MACE-MPA-0+D3(BJ) (machine-learned potential) predicts that the (101) surface of Rb2TeBr6 [I4/m] (18.6 Å film) has a surface formation energy of 0.15 J/m^2.

WC predicts that a (001) slab of VOF [P4₁2₁2] (4.6 Å film) (remark: doubtful: it includes the strain energy of another functional's geometry) has a surface formation energy of 1.45 J/m^2.